{"formula": "BaZnTiSe4", "sg": "P4/nbm", "xc": "AK13", "calculated smallest direct gap [eV]": 2.442}